Calculated properties

## ZnAlLa2 (space group Cmmm)
DFT (PBEsol) results
density of states within about 0.4 eV of the Fermi energy: 0.805 states/eV per atom
highest phonon frequency at q = 0 for the cell used in the calculation: 222.4 cm⁻¹

## Ba2Au4ZnGaIn2 (space group C222)
DFT (PBEsol) results
density of states within about 0.4 eV of the Fermi energy: 0.546 states/eV per atom
highest phonon frequency at q = 0 for the cell used in the calculation: 157.3 cm⁻¹
energy of mixing ΔE_mix (reference states: BaAu2ZnIn and BaAu2GaIn, both in space group I-4m2): 1.770 meV per atom

## Ag4O3 (space group I41/amd)
DFT (r2SCAN) results
density of states within about 0.4 eV of the Fermi energy: 0.416 states/eV per atom

## Pd9AlIn2 (space group Immm), +2.4% biaxial strain in the (001) plane, other dimensions held
r2SCAN+SOC results
density of states within about 0.4 eV of the Fermi energy: 0.495 states/eV per atom